Q: What does DFT (r2SCAN) give for an O atom (bonded to 2 In and 1 Ga; 3.48 Å from the defect) at interstitial H (charge +1; as a hydroxyl; nearest metals Ga at 2.3 Å, Ga at 2.5 Å, Ga at 2.7 Å, In at 2.9 Å and In at 3.1 Å) in In-Ga-O in the amorphous phase (In:Ga at. ratio 1:5) (remark: not checked against measurements; a learned potential made the glass; without the cell's charged background, about 0.2 eV higher per unit of positive charge; with the core hole its sign may differ)?
A: The initial-state O 1s core-level binding energy shift relative to the O average in the defect-free film is 0.16 eV and the initial-state O 1s core-level binding energy shift relative to the same atom in the defect-free structure is 0.02 eV.